Formula, Symmetry, Method, Result
La8AsP3S4, R-3m, r2SCAN+rVV10, plasma frequency 4.07 eV; rms Fermi velocity 6.87 ×10⁵ m/s; resistivity times mean free path 21.1 ×10⁻¹⁶ Ω m²; lowest plasma frequency 4.04 eV; highest plasma frequency 4.15 eV; resistivity times mean free path along best axis 20.5 ×10⁻¹⁶ Ω m²
EuN2H14B2, Pbcn, r2SCAN+rVV10, mean Bader charge (N) -1.19 e; mean Bader charge (H) -0.20 e; mean Bader charge (Eu) 1.60 e; mean Bader charge (B) 1.77 e
C8H15AlN4O8P2, P-1, r2SCAN+rVV10 shifted to the HSE06 gap, refractive index at long wavelengths 1.61; electronic permittivity 2.59; refractive index at 589 nm 1.63; birefringence at long wavelengths 0.163; birefringence at 589 nm 0.176; Abbe number 47
In, I4_1/acd, r²SCAN, mean Bader basin volume (In) 27.3 Å³
PbCa5Br12, C2/m, r2SCAN+rVV10, electron mass (along a) 1.1 m_e; electron mass (along b) 1.1 m_e; electron mass (normal to the ab plane) 8.7 m_e
Cu3AuSn, P213, r²SCAN, reflectance (450 nm) 61 %; reflectance (550 nm) 76 %; reflectance (633 nm) 81 %; reflectance (650 nm) 81 %
NbCl4F, P-1, r2SCAN+rVV10, nearest neighbours (Nb–F) 2.08 Å; nearest neighbours (Nb–Cl) 2.26 Å
RhRu2Y3, P4/mmm, r²SCAN, shear modulus 49.4 GPa; Young's modulus 130 GPa; Poisson ratio 0.32; density 8.07 g/cm³; hydrostatic bulk modulus 119 GPa; universal anisotropy index 0.34
Al5CuPo8, C2, r2SCAN+rVV10, states at Fermi level with spin-orbit coupling 0.005 per eV per atom
RhCa2, Fm-3m, r²SCAN, formation energy -0.23 eV per atom
Al3ZnPd4, R-3m, r²SCAN, field gradient Vzz (Zn) 0.20 ×10²¹ V/m²; field gradient's asymmetry (Zn) 0.00; quadrupole coupling size (Zn) 0.590 MHz; highest NQR line (Zn) 0.177 MHz
MnSr3Si2O8, P-3m1, HSE, calculated least direct gap 4.97 eV